{"compound": "a-In–Ga–Zn–O with cation ratio In:Ga:Zn = 1:4:1", "system": "Ga atom (bonded to 4 O; 4.00 Å from the defect) at an O vacancy holding one H (charge +1; as H on metal; the missing O was bonded to 1 In, 1 Ga and 2 Zn; nearest metals Zn at 1.9 Å, Zn at 1.9 Å, In at 2.2 Å, Ga at 2.5 Å and Ga at 3.6 Å)", "method": "HSE06 on r2SCAN geometries", "remark": "such values missed their lab check; a learned potential made the glass", "C_Q (e²qQ/h) of ⁷¹Ga [MHz]": 8.1}
{"compound": "a-In–Ga–Zn–O with cation ratio In:Ga:Zn = 2:1:1", "system": "Ga atom (with a share of the trapped electrons; neighbours O at 1.88, 1.92 and 1.99 Å; nearest metal Zn at 2.55 Å; 1.58 Å from the defect) at an O vacancy with one H 3.1 Å away (charge -1; as H on metal; the missing O was bonded to 1 Ga and 2 Zn; the metals nearest to the vacant site are Zn at 1.6 Å, Ga at 1.6 Å, Zn at 2.2 Å, Zn at 2.6 Å and In at 3.3 Å)", "method": "r²SCAN", "remark": "such values missed their lab check; a learned potential made the glass; the structure isn't a minimum in HSE06; it may ionize in a larger cell; metals trap two of the electrons, and in HSE06 such forms are almost never as stable as charge +1", "C_Q (e²qQ/h) of ⁷¹Ga [MHz]": -19.1, "asymmetry η_Q of the quadrupole coupling tensor": 0.83}
{"compound": "a-In–Ga–Zn–O with cation ratio In:Ga:Zn = 2:3:1", "system": "Ga atom (bonded to 4 O; 3.25 Å from the defect) at an O vacancy with one H 6.0 Å away (charge -1; as H on metal; the missing O was bonded to 1 In and 2 Ga; the metals nearest to the vacant site are In at 2.0 Å, Zn at 2.3 Å, Ga at 2.5 Å, Ga at 3.0 Å and In at 3.1 Å)", "method": "HSE06 on r2SCAN geometries", "remark": "such values missed their lab check; a learned potential made the glass; it may ionize in a larger cell; metals trap two of the electrons, and in HSE06 such forms are almost never as stable as charge +1", "C_Q (e²qQ/h) of ⁷¹Ga [MHz]": -14.4}
{"compound": "amorphous oxide of In and Ga in the atomic ratio 1:5", "system": "Ga atom (bonded to 4 O at 1.83 to 1.85 Å), defect-free quenched configuration #6", "method": "r²SCAN", "remark": "such values missed their lab check; a learned potential made the glass", "C_Q (e²qQ/h) of ⁷¹Ga [MHz]": 5.3, "asymmetry η_Q of the quadrupole coupling tensor": 0.76}
{"compound": "amorphous oxide of Ga and Zn in the atomic ratio 1:5", "system": "Ga atom (with a share of the trapped electrons; neighbours O at 1.87, 1.90 and 1.94 Å; nearest metal Ga at 2.51 Å; 1.76 Å from the defect) at an O vacancy (charge 0; the missing O was bonded to 2 Ga and 1 Zn; nearest metals Ga at 1.6 Å, Ga at 1.8 Å, Zn at 2.5 Å, Zn at 3.0 Å and Zn at 3.4 Å)", "method": "r²SCAN", "remark": "such values missed their lab check; a learned potential made the glass", "C_Q (e²qQ/h) of ⁷¹Ga [MHz]": -13.4, "asymmetry η_Q of the quadrupole coupling tensor": 0.30}
{"compound": "amorphous oxide of In and Ga in the atomic ratio 1:1", "system": "Ga atom (bonded to 6 O; to 4 O without the defect; 3.82 Å from the defect) at an O vacancy (charge 0; the missing O was bonded to 1 In and 2 Ga; nearest metals In at 1.3 Å, Ga at 1.6 Å, In at 3.5 Å, Ga at 3.5 Å and Ga at 3.5 Å)", "method": "HSE06 on r2SCAN geometries", "remark": "such values missed their lab check; a learned potential made the glass; includes a lasting rearrangement of the glass", "C_Q (e²qQ/h) of ⁷¹Ga [MHz]": 9.2}
{"compound": "amorphous Ga-Zn oxide (Ga:Zn = 5:1)", "system": "Ga atom (bonded to 5 O; 2.62 Å from the defect) at an O vacancy (charge +2; the missing O was bonded to 3 Ga; nearest metals Ga at 1.8 Å, Ga at 1.9 Å, Ga at 2.6 Å, Ga at 3.2 Å and Ga at 3.3 Å)", "method": "LAK on r2SCAN geometries", "remark": "such values missed their lab check; a learned potential made the glass; includes a lasting rearrangement of the glass", "C_Q (e²qQ/h) of ⁷¹Ga [MHz]": -24.8}
{"compound": "a-In–Ga–Zn–O with cation ratio In:Ga:Zn = 1:2:1", "system": "Ga atom (bonded to 4 O; 3.69 Å from the defect) at an O vacancy (charge +2; the missing O was bonded to 1 In and 3 Ga; nearest metals In at 2.0 Å, Ga at 2.3 Å, Ga at 2.3 Å, Ga at 2.6 Å and Ga at 3.4 Å)", "method": "LAK on r2SCAN geometries", "remark": "such values missed their lab check; a learned potential made the glass; includes a lasting rearrangement of the glass", "C_Q (e²qQ/h) of ⁷¹Ga [MHz]": 12.8}
{"compound": "amorphous-phase Ga2O3", "system": "Ga atom (bonded to 5 O; to 4 O without the defect; 3.74 Å from the defect) at interstitial H (charge -1; as H on metal; nearest metals Ga at 1.5 Å, Ga at 2.4 Å, Ga at 3.1 Å, Ga at 3.2 Å and Ga at 3.3 Å)", "method": "r²SCAN", "remark": "such values missed their lab check; a learned potential made the glass; usually not the lowest form at this charge", "C_Q (e²qQ/h) of ⁷¹Ga [MHz]": 18.8, "asymmetry η_Q of the quadrupole coupling tensor": 0.83}
{"compound": "amorphous oxide of Ga and Zn in the atomic ratio 2:1", "system": "Ga atom (with a share of the trapped electrons; neighbours O at 1.89, 1.91 and 1.95 Å; nearest metal Ga at 2.47 Å; 4.14 Å from the defect) at interstitial H (charge -1; as a hydroxyl; nearest metals Ga at 2.5 Å, Ga at 2.7 Å, Ga at 3.1 Å, Ga at 3.3 Å and Ga at 3.3 Å)", "method": "r²SCAN", "remark": "such values missed their lab check; a learned potential made the glass; metals trap two of the electrons; includes a lasting rearrangement of the glass", "C_Q (e²qQ/h) of ⁷¹Ga [MHz]": -26.8, "asymmetry η_Q of the quadrupole coupling tensor": 0.20}
{"compound": "a-In–Ga–Zn–O with cation ratio In:Ga:Zn = 1:3:2", "system": "Ga atom (neighbours O at 1.86, 1.88 and 1.92 Å; H at 1.57 Å; nearest metal Zn at 2.85 Å; 1.57 Å from the defect) at an O vacancy holding two H (charge 0; as two H on metals; the missing O was bonded to 2 Ga and 2 Zn; nearest metals Zn at 1.9 Å, Ga at 2.0 Å, Ga at 2.1 Å, Zn at 2.4 Å and Zn at 3.4 Å)", "method": "r²SCAN", "remark": "such values missed their lab check; a learned potential made the glass", "C_Q (e²qQ/h) of ⁷¹Ga [MHz]": 22.6, "asymmetry η_Q of the quadrupole coupling tensor": 0.87}
{"compound": "amorphous oxide of In and Ga in the atomic ratio 1:2", "system": "Ga atom (bonded to 4 O; 3.04 Å from the defect) at an O vacancy holding two H (charge +2; as one H on metal and a hydroxyl; the missing O was bonded to 1 In and 2 Ga; nearest metals Ga at 1.9 Å, In at 2.2 Å, Ga at 2.5 Å, Ga at 2.8 Å and Ga at 3.6 Å)", "method": "LAK on r2SCAN geometries", "remark": "such values missed their lab check; a learned potential made the glass", "C_Q (e²qQ/h) of ⁷¹Ga [MHz]": -16.2}
{"compound": "amorphous In-Ga oxide (In:Ga = 2:1)", "system": "Ga atom (bonded to 4 O; 3.39 Å from the defect) at interstitial H (charge -1; as H on metal; nearest metals In at 1.7 Å, In at 2.7 Å, In at 2.9 Å, In at 3.3 Å and In at 3.4 Å)", "method": "HSE06 on r2SCAN geometries", "remark": "such values missed their lab check; a learned potential made the glass; usually not the lowest form at this charge; includes a lasting rearrangement of the glass", "C_Q (e²qQ/h) of ⁷¹Ga [MHz]": -16.9}
{"compound": "amorphous oxide of Ga and Zn in the atomic ratio 1:1", "system": "Ga atom (bonded to 4 O; 3.86 Å from the defect) at an O vacancy holding two H (charge 0; as two H on metals; the missing O was bonded to 2 Ga and 1 Zn; nearest metals Ga at 1.8 Å, Zn at 2.0 Å, Zn at 3.0 Å, Zn at 3.1 Å and Ga at 3.2 Å)", "method": "HSE06 on r2SCAN geometries", "remark": "such values missed their lab check; a learned potential made the glass; includes a lasting rearrangement of the glass", "C_Q (e²qQ/h) of ⁷¹Ga [MHz]": 5.5}
{"compound": "amorphous In-Ga-Zn oxide (In:Ga:Zn = 4:1:1)", "system": "Ga atom (bonded to 4 O; 3.84 Å from the defect) at interstitial H (charge -1; as H on metal; nearest metals Zn at 1.8 Å, In at 1.8 Å, Zn at 3.2 Å, Ga at 3.4 Å and Ga at 3.7 Å)", "method": "r²SCAN", "remark": "such values missed their lab check; a learned potential made the glass; usually not the lowest form at this charge; includes a lasting rearrangement of the glass", "C_Q (e²qQ/h) of ⁷¹Ga [MHz]": 15.8, "asymmetry η_Q of the quadrupole coupling tensor": 0.88}
{"compound": "a-In–Ga–Zn–O with cation ratio In:Ga:Zn = 4:2:3", "system": "Ga atom (bonded to 4 O; 3.21 Å from the defect) at an O vacancy holding one H (charge -1; as H on metal; the missing O was bonded to 1 In, 1 Ga and 2 Zn; nearest metals Ga at 1.7 Å, Zn at 1.9 Å, Zn at 1.9 Å, In at 2.6 Å and Ga at 3.2 Å)", "method": "HSE06 on r2SCAN geometries", "remark": "such values missed their lab check; a learned potential made the glass; metals trap two of the electrons, and in HSE06 such forms are almost never as stable as charge +1; the sign means little, as η is near 1", "C_Q (e²qQ/h) of ⁷¹Ga [MHz]": 17.9}
{"compound": "a-In–Ga–Zn–O with cation ratio In:Ga:Zn = 3:1:2", "system": "Ga atom (bonded to 5 O; 3.51 Å from the defect) at interstitial H (charge -1; as H on metal; nearest metals Ga at 1.7 Å, In at 1.9 Å, In at 2.3 Å, Zn at 3.2 Å and Ga at 3.5 Å)", "method": "HSE06 on r2SCAN geometries", "remark": "such values missed their lab check; a learned potential made the glass; usually not the lowest form at this charge; the sign means little, as η is near 1", "C_Q (e²qQ/h) of ⁷¹Ga [MHz]": -8.3}
{"compound": "amorphous oxide of In and Ga in the atomic ratio 3:1", "system": "Ga atom (bonded to 4 O at 1.83 to 1.92 Å), defect-free quenched configuration #6", "method": "HSE06 on r2SCAN geometries", "remark": "such values missed their lab check; a learned potential made the glass", "C_Q (e²qQ/h) of ⁷¹Ga [MHz]": 16.1}
{"compound": "amorphous oxide of Ga and Zn in the atomic ratio 1:2", "system": "Ga atom (bonded to 4 O; 2.93 Å from the defect) at an O vacancy (charge +2; the missing O was bonded to 2 Ga and 1 Zn; nearest metals Zn at 2.8 Å, Ga at 2.9 Å, Ga at 3.0 Å, Zn at 3.0 Å and Ga at 3.3 Å)", "method": "HSE06 on r2SCAN geometries", "remark": "such values missed their lab check; a learned potential made the glass; includes a lasting rearrangement of the glass", "C_Q (e²qQ/h) of ⁷¹Ga [MHz]": 25.9}
{"compound": "amorphous In-Ga-Zn oxide (In:Ga:Zn = 1:1:4)", "system": "Ga atom (bonded to 4 O; to 5 O without the defect; 3.96 Å from the defect) at an O vacancy (charge +2; the missing O was bonded to 4 Zn; nearest metals Zn at 1.9 Å, Zn at 2.0 Å, Zn at 2.2 Å, Zn at 2.5 Å and Zn at 3.4 Å)", "method": "LAK on r2SCAN geometries", "remark": "such values missed their lab check; a learned potential made the glass; includes a lasting rearrangement of the glass", "C_Q (e²qQ/h) of ⁷¹Ga [MHz]": -18.2}